Computed values

1. ordered PtIn1.5Ga0.5 (Pn-3m, no. 224): PBEsol volume 20.6 Å³/atom
2. SrZrAs2 (P6_3/mmc, no. 194): rSCAN (remark: doubtful: it includes the strain energy of another functional's geometry) formation energy -1.35 eV/atom
3. Sr2SiGeO6 (P4/mmm), 1 + 1 superlattice: PBEsol formation energy -2.63 eV/atom
4. Mo4IrRhCo2 (P4/mmm, no. 123), (1+1) SL: N12 volume 13.6 Å³/atom